DFT results

We ran rev-vdW-DF2 on HfSnSe4 (P-3m1) (+1% biaxial strain in the (0001) plane) and found that its lowest zone-center optical phonon frequency (negative if imaginary) is 22.49 cm^-1.
We ran DFT-PBEsol on SrNiSeO6 (P312) and found that its lowest zone-center optical phonon frequency (negative if imaginary) is 125.4 cm^-1.
We ran MACE-MPA-0 (machine-learned potential) on LaNa2BiS4 (P2/m) and found that its lowest zone-center optical phonon frequency (negative if imaginary) is 44.58 cm^-1.
When Zr12ScAl5N6 (P-62m) is calculated with PET-OMat-S (machine-learned potential), the lowest zone-center optical phonon frequency (negative if imaginary) is 65.01 cm^-1.
When Li8Pb (I4/mmm) is calculated with PET-OMat-S (machine-learned potential), the lowest zone-center optical phonon frequency (negative if imaginary) is 115.7 cm^-1.
We ran DFT-PBEsol on BaCd2P2 (P-3m1) ((11-20) biaxial strain, ε = +1.5%) and found that its lowest zone-center optical phonon frequency (negative if imaginary) is 65.01 cm^-1.
We ran rVV10 on Nb2Ta2S7Te (Pm) and found that its lowest zone-center optical phonon frequency (negative if imaginary) is 17.13 cm^-1.
When Rb3FeO4 (I4/mmm) is calculated with MACE-MPA-0 (machine-learned potential), the lowest zone-center optical phonon frequency (negative if imaginary) is -45.33 cm^-1.
We ran DFT-r2SCAN on U2Ni3Al (P63/mmc) (remark: doubtful) and found that its lowest zone-center optical phonon frequency (negative if imaginary) is 46.97 cm^-1.
When RbAuSe (Cmcm) (-2% biaxial strain in the (001) plane) is calculated with DFT-PBEsol, the lowest zone-center optical phonon frequency (negative if imaginary) is 10.79 cm^-1, the average high-frequency dielectric constant is 4.965 and the directionally averaged long-wavelength refractive index is 2.228.
We ran DFT-HSE06 on B3AlNAs3 (P3m1) and found that its lowest zone-center optical phonon frequency (negative if imaginary) is -267.3 cm^-1.
We ran DFT-r2SCAN on SrMnNiAs2 (I-4m2) and found that its lowest zone-center optical phonon frequency (negative if imaginary) is 90.40 cm^-1.
We ran SevenNet-l3i5 (machine-learned potential) on ZrTe3Se (Ama2) and found that its lowest zone-center optical phonon frequency (negative if imaginary) is 44.45 cm^-1.
When ZrVFe2Ir2Ga2 (P-4m2) is calculated with MACE-MPA-0 (machine-learned potential), the lowest zone-center optical phonon frequency (negative if imaginary) is 77.69 cm^-1.
We ran PET-MAD-S 1.6 (machine-learned potential) on Rh4Zn3P (I4/mmm) and found that its lowest zone-center optical phonon frequency (negative if imaginary) is 91.48 cm^-1.
We ran DFT-PBEsol on CoSn8 (P-62m) and found that its lowest zone-center optical phonon frequency (negative if imaginary) is 44.68 cm^-1.
We ran rVV10 on Ge6H16O4P2 (P-1) and found that its lowest zone-center optical phonon frequency (negative if imaginary) is 33.05 cm^-1.
When CaCu2AsSb (P3m1) is calculated with DFT-PBEsol, the lowest zone-center optical phonon frequency (negative if imaginary) is 71.77 cm^-1.
When Nb3Al4 (I4/mmm) is calculated with PET-OMAD-S (machine-learned potential), the lowest zone-center optical phonon frequency (negative if imaginary) is 100.9 cm^-1.
We ran PET-OMat-S (machine-learned potential) on Co2Al3Ni3 (Pm) and found that its lowest zone-center optical phonon frequency (negative if imaginary) is 114.6 cm^-1.
When SrRhIrGe2 (I-4m2) is calculated with PET-MAD-S 1.6 (machine-learned potential), the lowest zone-center optical phonon frequency (negative if imaginary) is 117.6 cm^-1.
When YCo2As2 (I4/mmm) is calculated with DFT-r2SCAN, the lowest zone-center optical phonon frequency (negative if imaginary) is 129.6 cm^-1.
We ran PET-MAD-S 1.6 (machine-learned potential) on AgIn3Sb2Te2 (P-4m2) and found that its lowest zone-center optical phonon frequency (negative if imaginary) is 26.57 cm^-1.
We ran PET-OMat-S (machine-learned potential) on half-Heusler TiCoAs and found that its lowest zone-center optical phonon frequency (negative if imaginary) is 243.0 cm^-1.
We ran r2SCAN+D3(BJ) on C28H20N2O4 (C2/c) (under 1.5 GPa pressure) and found that its lowest zone-center optical phonon frequency (negative if imaginary) is 38.73 cm^-1.
When C18H12N2O2 (C2) (under 4 GPa pressure) is calculated with rVV10, the lowest zone-center optical phonon frequency (negative if imaginary) is 70.75 cm^-1.
When Ca4HgSe5 (R-3m) is calculated with MACE-MPA-0 (machine-learned potential), the lowest zone-center optical phonon frequency (negative if imaginary) is 25.55 cm^-1.
We ran MACE-MPA-0 (machine-learned potential) on C15 ZrCo2 (+1.5% (001) biaxial strain, out-of-plane dimension fixed) and found that its lowest zone-center optical phonon frequency (negative if imaginary) is 99.57 cm^-1.
When CsIrS2 (R3m) is calculated with DFT-HSE06, the lowest zone-center optical phonon frequency (negative if imaginary) is 64.15 cm^-1.
We ran DFT-PBEsol on MgZrCu (P4/nmm) and found that its lowest zone-center optical phonon frequency (negative if imaginary) is 94.73 cm^-1.
When Ag7Cu3 (C2/m) is calculated with MACE-MPA-0 (machine-learned potential), the lowest zone-center optical phonon frequency (negative if imaginary) is 40.55 cm^-1.
We ran PET-OMat-S (machine-learned potential) on Zr2PtSiGe (I4/m) and found that its lowest zone-center optical phonon frequency (negative if imaginary) is 48.23 cm^-1.